[r²SCAN] Rh2Pt2Cu3 (C2/m): density of states within about 0.2 eV of the Fermi level = 0.992 states/eV per atom
[HISS] cubic Cu5Ti (F-43m), +1.5% uniaxial strain along [110], other dimensions held: density of states within about 0.2 eV of the Fermi level = 0.453 states/eV per atom, energy relative to the unstrained cell = 2.004 meV/atom, uniaxial stress, positive in tension = 3.282 GPa
[MVS] hexagonal GaNiHf (P-62m): density of states within about 0.2 eV of the Fermi level = 0.266 states/eV per atom
[BEEF-vdW] trigonal Ni3Co5Fe2 (P3m1), on the lattice of Ru2Co5Ni3: density of states within about 0.2 eV of the Fermi level = 1.045 states/eV per atom, spin polarisation near the Fermi level = -71.48 %, largest spin moment on one atom = 2.623 μB